Calculated properties

Hf₅Ge₃(101̄0) surface in P6₃/mcm, outermost layer Ge, subsurface Hf | r²SCAN | outward displacement of the outermost Ge atoms relative to the slab centre: 0.03 Å